First-principles data

Calculations on 3C-SiC:Bi (F-43m, [Bi] = 1.5×10²¹ cm⁻³, 3.12% of C sites) (neutral dopants arranged periodically, fixed undoped r2SCAN cell, without spin-orbit interaction) with r²SCAN (remark: the same calculation in HSE06 missed its lab check; the mass is rough, as the band is strongly mixed) yield a conduction-electron optical mass m_opt of 0.361 mₑ and an unscreened plasma frequency of 2.40 eV.
Calculations on perovskite GdScO3 ((001) film at -1% biaxial strain, space group P21/m, pseudocubic axes a ≤ b) with GGA-PBEsol (remark: the same calculation in PBEsol on the r2SCAN+rVV10 structure missed its lab check) yield an ε∞ along a of 4.94, a clamped-ion permittivity along the b axis of 4.67 and a clamped-ion dielectric constant in the c direction of 4.94.
Calculations on an adlayer of atomic I on Si-terminated NiSi2(111) (1.15 nm² cell) with rev-vdW-DF2 yield a Φ(θ = 6.1 nm⁻²) of 5.10 eV, a layer-averaged Bader charge of the adsorbates at a surface density of 6.1 nm⁻² of -0.38 e, a Φ(θ = 6.9 nm⁻²) of 4.98 eV, a layer-averaged Bader charge of the adsorbates at a surface density of 6.9 nm⁻² of -0.39 e, a Φ(θ = 7.8 nm⁻²) of 4.91 eV and a layer-averaged Bader charge of the adsorbates at a surface density of 7.8 nm⁻² of -0.38 e.
With r²SCAN, we obtain for the Te_{O} defect in monoclinic ZrO2 (O site with 4 Zr ligands, mean bond length 2.21 Å, net spin moment 0 μB when the charge is +4 and 1 μB when it is +3) (remark: it has rearranged away from the named sites; one charge is never the lowest (negative U); the host also self-traps holes; such energies were too low in their lab check) a vertical emission energy for recombination of a valence band hole with the defect in charge state +3 of 0.81 eV and a vertical absorption energy for exciting a valence band electron to the defect at charge +4 of 3.46 eV.
With PW6B95-D3(BJ)//ωB97X-D3(BJ), we obtain for the gas-phase reaction CH3C(O)OH + Si(CH3)(OSiH3)3 → CH4 + Si(OSiH3)3(OC(O)(CH3)) (second reactant: a molecular model of a methyl; surface modeled: a low-k organosilicate) (remark: not checked against measurements) an enthalpy of the singlet transition state relative to the separated reactants at 298 K of 140.7 kJ mol⁻¹.
Calculations on an H atom (neighbours Ga at 1.56 Å (which has 3 O); nearest O at 2.74 and 2.89 Å) at an O vacancy holding two H (charge +2; as one H on metal and a hydroxyl; the missing O was bonded to 2 Ga and 2 Zn; nearest metals Ga at 1.8 Å, Zn at 2.6 Å, Zn at 2.9 Å, Ga at 3.0 Å and Zn at 3.1 Å) in amorphous Ga-Zn oxide (Ga:Zn = 1:1) with LAK on r2SCAN geometries (remark: such values missed their lab check, which had only other elements; a learned potential made the glass) yield a ²H QCC (C_Q) of 0.079 MHz and an asymmetry parameter η of the electric field gradient tensor of 0.05.
With rev-vdW-DF2, we obtain for gaseous Ni(C4H10O2PS2)2 (C4H10O2PS2 has SMILES CCOP(=S)([S-])OCC) (from the crystal with space group P21/c, 2 formula units per primitive cell) a total dipole moment μ_tot of 0.00 D, a lowest vibrational frequency in the harmonic approximation of 7 cm⁻¹ and an average length of the Ni–S bonds of 2.222 Å.
Calculations on an adlayer of NiCp on Al/Ni-terminated NiAl(110) (slab cell with a surface area of 1.64 nm²) with r2SCAN+rVV10//rev-vdW-DF2 (remark: not checked against measurements) yield an integral formation energy per adsorbate at 0.6 nm⁻², Ni(s)/CH4(g)/H2(g) references of 5.65 eV, an integral formation energy per adsorbate at 1.2 nm⁻², Ni(s)/CH4(g)/H2(g) references of 5.67 eV, an integral formation energy per adsorbate at 1.8 nm⁻², Ni(s)/CH4(g)/H2(g) references of 5.69 eV, an integral formation energy per adsorbate at 2.4 nm⁻², Ni(s)/CH4(g)/H2(g) references of 5.71 eV, an integral formation energy per adsorbate at 3.0 nm⁻², Ni(s)/CH4(g)/H2(g) references of 5.83 eV and an integral formation energy per adsorbate at 3.7 nm⁻², Ni(s)/CH4(g)/H2(g) references of 6.02 eV.
Calculations on the Σ21 (541)[-111] symmetric tilt grain boundary in fcc Cu with r2SCAN + Landauer transport (remark: this method missed its lab check) yield an AR of 0.115 fΩ m², an average electron reflection coefficient of 11.8 % and a Landauer conductance per unit area of 1.026 ×10¹⁵ S/m².
Calculations on polar orthorhombic (Pca21) HfO2 with Ce on 12.5% of the cation sites, with the dopants filling adjacent cation planes in turn, normal to the polar phase's a axis (stress-free, Hf28Ce4O64 cell) with r2SCAN+rVV10 yield a V per cation of 34.08 Å³ and a mean polar shift of the anions from ideal fluorite positions of 0.282 Å.
With DD-RSH-CAM, we obtain for H on N's site in YAl3N4 (Cm) (an ordered alloy, on the 2a site with 2 Al + 2 Y neighbours at a mean 1.99 Å) a FWHM at 300 K of the luminescence from hole capture by a centre of charge +1 of 0.66 eV.
With RPBE, we obtain for the Σ3 (111)[1-10] symmetric tilt grain boundary in bcc W (tension normal to the boundary at 0 K, lateral lattice fixed, 30-site bicrystal, minimum width 4.5 Å, boundary spacing 14 Å, 520 eV cutoff) (remark: not checked against measurements; usually a few % past an instability) a σ_ideal (peak normal tensile stress) of 42.2 GPa.
Calculations on an O atom (bonded to 2 In and 2 Zn; 3.06 Å from the defect) at interstitial H (charge -1; as a hydroxyl; nearest metals Zn at 2.4 Å, Zn at 2.5 Å, In at 2.6 Å, In at 2.6 Å and In at 2.7 Å) in amorphous In-Ga-Zn oxide (In:Ga:Zn = 2:1:3) with r²SCAN (remark: not checked against measurements; a learned potential made the glass; metals trap two of the electrons, and in HSE06 such forms are almost never as stable as charge +1; includes a lasting rearrangement of the glass; without the cell's charged background, about 0.2 eV higher per unit of positive charge; with the core hole its sign may differ) yield a ΔEB(O 1s, initial state) with respect to the pristine-film O average of 0.18 eV and an initial-state chemical shift of the O 1s XPS binding energy from the same atom's defect-free value of -0.12 eV.
Calculations on CuZrSiAs (P4/nmm, tetragonal) (r2SCAN-optimized geometry) with HSE06 + Boltzmann transport with a constant relaxation time (remark: the same calculation in r2SCAN missed its lab check on Hall coefficients for a constant mean free path; a component's sign depends on the scattering that is assumed; so anisotropic that a polycrystal's value can lie far from the mean) yield an ordinary Hall coefficient R0 at 295 K in a weak field parallel to a (negative for electron-like carriers) of -5.68 ×10⁻¹⁰ m³/C, an ordinary part of the weak-field Hall coefficient at 295 K for H//c (RH < 0 if electron-like) of 4.11 ×10⁻¹⁰ m³/C and an ordinary ⟨RH⟩ (295 K, B → 0, orientation average) of -2.42 ×10⁻¹⁰ m³/C.
With B3LYP-D4/C-PCM, we obtain for the aqueous cleavage of the Si-O bond of Si(OSiH3)2(SiH3)-OSiH3 (a cluster model of silicon's native oxide) by water (helped by H3PO4) (extra explicit H2O: 3, etchant: 1 mol/L, pathway: direct, no adduct) (remark: this method missed its lab check) a Gibbs free energy at 25 °C of the upper point relative to the lower point (points taken from the ωB97M-V barrier) of 93.7 kJ mol⁻¹.
Calculations on free-standing TiO2 in the rutile structure (P42/mnm, (110) slab, thickness = 4 cation layers) (2×1 supercell, 2 H2O adsorbed on each surface per 38 Å² cell) with r2SCAN+rVV10 (remark: not checked against measurements; sensitive to the arrangement of H; the k-mesh can miss a band edge) yield an average ionization potential of the two surfaces of 6.42 eV, an electron affinity χ (two-surface average) of 3.95 eV and a computed energy band gap (counting any surface states) of 2.5 eV.
Calculations on the aqueous cleavage of the Si-C bond of SiF-CH2 at a corner of the cage Si4(CH2)6, whose other corners bear H (a cluster model of SiC) by HF2⁻ (3 further explicit waters, etchant at 1 mol/L, an alternative to the lowest path found, direct path with no adduct) with r2SCAN-D4/SMD//B3LYP-D4 (remark: this method missed its lab check) yield an overall free-energy barrier ΔG‡ (25 °C, largest climb from the reactants or any earlier minimum) of 157.9 kJ mol⁻¹.
Calculations on Ce-doped polar orthorhombic HfO2 (Pca2₁) with Ce on 6.25% of cation sites ((001) film, εxx = εyy = +1%, single SQS cell (Hf30Ce2O64)) with GGA-PBEsol (remark: not checked against measurements) yield an average clamped static dielectric constant of 24.7, an εzz^S (static, z along the film normal) of 24.7, a ⟨ε∞⟩ of 5.32, an εaa(0) at fixed strain, a being the long axis of 21.8, a low-frequency dielectric constant along [010], clamped cell of 27.6 and an ε33^S (static, polar axis c) of 24.7.
Calculations on single Al atom on bicrystalline freestanding monolayer h-BN, 21.8° tilt boundary, 5-7 ring structure with B-B bonds (adsorption geometry, approach from the underside) with r2SCAN+rVV10 yield a Bader charge on the Al atom of 0.73 e, a m_Hirshfeld(Al) of 0.26 μ_B, a net magnetic moment (spin) of 1 μ_B, a closest Al–N distance of 2.39 Å and a closest Al–B distance of 2.40 Å.
Calculations on an O atom (bonded to 3 In at 2.05 to 2.16 Å) in In2O3 in the amorphous state (non-defective cell, melt-quench realization 3) with r²SCAN (remark: such values missed their lab check; a learned potential made the glass) yield a ¹⁷O C_Q of 5.60 MHz and an asymmetry parameter η of the electric field gradient tensor of 0.23.
Calculations on the gas-phase dissociative electron attachment e⁻ + CClBrI2 → CClI2 + Br⁻ with r2SCAN-D4//ωB97X-D3(BJ) (remark: not checked against measurements) yield a thermodynamic threshold energy at 0 K of -1.31 eV.
Calculations on interstitial O in beta-Si3N4 (P63/m) (in its lowest form at each charge) with r²SCAN (remark: not checked against measurements) yield a relaxation volume of the defect with charge 0 of 2.6 Å³, a slope of the defect formation energy versus biaxial strain in the (001) plane (tensile positive) for charge state 0 of -43 meV/%, a rate of change of the formation energy with uniaxial-stress tensile strain along [100], q = 0, lowest value over orientations of -78 meV/% and a strain derivative of the defect formation energy for uniaxial stress along [100] (tensile strain positive), charge state 0, maximum over defect orientations of 37 meV/%.
Calculations on MoO(OH)N on Mo/N-terminated β-Mo2N(001) with r2SCAN+rVV10//rev-vdW-DF2 (remark: the same calculation in rev-vdW-DF2 missed its lab check) yield an E_f (vs. Mo(s), NH3(g), H2O(g), H2(g)) of -2.13 eV.
Calculations on the reaction O(g) → O(surface) on Si0.5Ge0.5(100)-(2×1), with one H on each dimer atom, after adsorbing 6.5 O per nm² (1.23 nm² cell) with rev-vdW-DF2//r2SCAN+rVV10 (remark: r2SCAN+rVV10 missed its lab check on metals; a rebuilt layer, which a real surface needn't reach; one random arrangement of the alloy) yield a ΔEr averaged over coverage from 0 to this value of -6.73 eV.
With GGA-PBEsol, we obtain for vacancies created by randomly removing Si atoms in TiSi (Pnma, orthorhombic) (c = 12.0/100 per lattice site, or 24% relative to Si sites only) (remark: the lattice partly rebuilt itself on relaxing; a cell changed shape, which a film might not allow; not fully relaxed) a shortest Si–Si distance of 2.29 Å, a shortest Si–Ti distance of 2.39 Å and a shortest Ti–Ti distance of 2.57 Å.
Calculations on the gas-phase dissociation Si(OMe) → Si + OCH3 with ωB97M-V//ωB97X-D3(BJ) (remark: not checked against measurements) yield a bond dissociation energy at 0 K of 4.54 eV.
With HSE06 on r2SCAN geometries, we obtain for heavily germanium-doped GaAs (F-43m, 1.4×10²¹ dopant atoms/cm³ on 6.25% of the gallium sites) (neutral dopants arranged periodically, fixed undoped r2SCAN cell, without spin-orbit interaction) (remark: not checked against measurements) an rms electron–impurity matrix element times supercell volume at momentum transfer 1.11 Å⁻¹, 0.41 eV from the band edge of 100 eV Å³.
Calculations on pseudomorphic Pd on bare TiC(100) with r2SCAN+rVV10 (remark: this method missed its lab check on wetting; this method wrongly makes the bulk metal magnetic) yield a formation energy per atom of monolayer 1 relative to the unstrained bulk metal (negative = wetting) of 0.22 eV, an energy cost per atom of growing monolayer 2 from strain-free bulk metal of 0.08 eV, an energy cost per atom of growing monolayer 3 from strain-free bulk metal of 0.01 eV and an areal energy cost of depositing the first monolayer from the bulk metal (negative if favorable) of 0.38 J/m^2.
Calculations on the second transition state in the aqueous oxidation of the Ge-Si bond of GeH2(OH)-SiH3 (a cluster model of SiGe) by H2O2 (3 further explicit waters, etchant at 1 mol/L, multistep oxidation; at this point: Ge-O forms, Ge-Si breaks, O-O breaks and 2 H transfers) with ωB97M-V/SMD//B3LYP-D4 yield a Ge-Si Wiberg bond order (bond to the leaving group) of 0.43, an intrinsic atomic orbital partial charge on the central germanium atom of 0.39 e, an IAO-derived partial atomic charge on the Si being displaced of 0.83 e and a Wiberg index of the developing Ge···O bond of 0.15.
Calculations on ion-pair production in the gas phase (e + CrO2(NH2)2 → CrO(NH2)2⁺ + O⁻ + e) with B2GP-PLYP-D3(BJ)//ωB97X-D3(BJ) (remark: not checked against measurements; the double hybrid and the other functionals disagree; a structure keeps a stray imaginary mode; spin-contaminated) yield a thermodynamic threshold energy at 0 K of 13.37 eV.
With ωB97X-D3(BJ), we obtain for gaseous Se(OMe)2⁺ (doublet, cation of: dimethoxoselenium) a zero-point vibrational energy (ZPVE) of 2.307 eV.
Calculations on the fifth transition state in the aqueous cleavage of the Si-N bond of Si(NH2)2F-NHSiH3 (a cluster model of silicon nitride) by acid hydrolysis with H3O⁺ (3 further explicit waters, etchant at 1 mol/L, associative path; at this point: 3 H transfers) with ωB97M-V/SMD//B3LYP-D4 yield a Si-N Wiberg bond order (bond to the leaving group) of 0.59, an intrinsic atomic orbital partial charge on the central silicon atom of 1.80 e and an IAO-derived partial atomic charge on the N being displaced of -1.14 e.